Computed values

- MoWTe4 [P-6m2, no. 187]: rVV10 shear modulus (Hill average) 27.67 GPa, Young's modulus (Hill average) 67.59 GPa, elastic constant C11 117.2 GPa, elastic constant C12 28.79 GPa, elastic constant C13 14.22 GPa
- Sb4SeTe5 [Cm, no. 8], at 3 GPa: r²SCAN+D3(BJ) volume 29.1 Å³ per atom